Formula, Symmetry, experiment, Functional, E_form [eV per atom]
TiNiPd2, Cmcm, -, r2SCAN, -0.5
ScTa28Sb4Se4, P-42m, -, r2SCAN, -0.2
Cd3Hf5O13, R-3, -, r2SCAN, -3.0
Cs2Mg2AlSbTe3, Cm, -, HSE06+D3, -0.9
Li10BaLa4Al4SiO20, Cm, -, HSE06, -2.8
Cu3O4, P4/mnc, -, r2SCAN+U, -0.6
lithium tetrasilicate, C2/c, -, r2SCAN, -2.9
Ca5Au2Pb4, Pbam, -, r2SCAN, -0.7
Ir7As5Te3Se8, R3, -, r2SCAN+rVV10, -0.5
Tl2Si2O7, C2/m, -, r2SCAN+rVV10, -2.0
Pt2NiGa, Fmmm, -, r2SCAN, -0.5
Mg8ZrHg7, Pmm2, -, r2SCAN, -0.2
CsLa4Ni9ZnGe10, Cc, -, r2SCAN, -0.6
Ca2Mg9Rh4, I4/mmm, -, r2SCAN, -0.3
Gd3TiO6, Ia-3, -, r2SCAN, -3.5
plumbic oxide, R-3m, "PbO2 (β, P42/mnm): formation enthalpy = -66.12 kcal/mol (298 K)", r2SCAN, -0.9
Mg3SeS2, Immm, -, r2SCAN+rVV10, -1.6
Pb15PtS32, I4, -, HSE06, -0.3
KBa7Sr7Cm(O2)16, P1, -, r2SCAN, -2.0
ScAl2N3, P-3m1, -, r2SCANh, -1.6
NbS2, Ama2, "NbS2 (phase not stated): formation enthalpy = -356 kJ/mol, or -1.23 eV/atom (298.15 K)", r2SCAN+rVV10, -1.2
BaLaYSnOS, P4/nmm, -, r2SCAN+rVV10, -2.2
Y2Mn2O7, Fd-3m, -, r2SCAN, -2.9
Ta3Ir2PtAl2Sb, P-4m2, -, r2SCAN, -0.7